First-principles data

Calculations on a c-HfO2 (111) slab in vacuum (Fm-3m, 5 cation layers) (with 2 × (O replaced by NH) on each face per 44 Å² cell) with r2SCAN+rVV10 (remark: not checked against measurements; the film left that phase as it relaxed, and what it became depends on the search) yield an excess normal force per unit width per face along the 7.13 Å cell edge (positive in tension) of 4.05 N/m, an excess stress per surface transverse to the 7.13 Å cell edge (positive values tensile) of 4.83 N/m and an abs. excess shear stress (per face, along the 7.13 Å cell axis) of 0.68 N/m.